Simulation summary

r2SCAN+rVV10 predicts that wurtzite AlN with Zn on 8.33% of the cation sites and V on 4.17% of the cation sites (stress-free, one quasi-random Al42Zn4V2N48 cell) (remark: not checked against measurements) has a lattice constant a of 3.119 Å and a lattice constant c of 4.998 Å.